Computed values

formula  system  method  remark  distance from Rh to its nearest neighbor [Å]
interstitial Rh in amorphous GeO2  for q = 0, averaged over cells with only the lowest-energy site of each counted  DFT (r2SCAN)  this method missed its lab check; a learned potential made the glass  1.96
an extra Rh atom in amorphous SiO2 of low density  charge 0, mean over cells' lowest sites  DFT (r2SCAN)  this method missed its lab check; the glass is a bond-switching model  1.95
interstitial Rh in amorphous MgAl2O4  for q = +3, averaged over cells with only the lowest-energy site of each counted  DFT (r2SCAN)  this method missed its lab check; a learned potential made the glass  1.98